Calculated properties

| compound | symmetry | system | method | remark | conduction band minimum below the vacuum level [eV] |
|---|---|---|---|---|---|
| SnGeSb4Te8 | - | two-dimensional (2D) nanosheet | PBEsol | doubtful | 4.22 |
| Zn2PBr | No. 160 | two-dimensional (2D) nanosheet, 1 ML | BLYP+D3 | doubtful | 3.23 |
| (100)-oriented RuSeTe surface | No. 31 | 9.9 Å slab | BLYP | - | 4.64 |
| (010)-oriented disodium sulfate-V surface | - | 12.2 Å slab | HSE03 | - | 1.73 |
| (11-20)-oriented MgZn2O3 surface | No. 156 | 6.5 Å slab | HSEsol | - | 3.46 |
| (11-20)-oriented In2GaSb3 surface | No. 156 | 6.8 Å slab | PBEsol | - | 4.53 |
| Hf2ZrSe6 | No. 162 | two-dimensional (2D) nanosheet, 1 ML | HSE06@PBE | - | 4.66 |
| (100)-oriented Al2GaAs3 surface | No. 119 | 4.0 Å slab | PBE | - | 3.71 |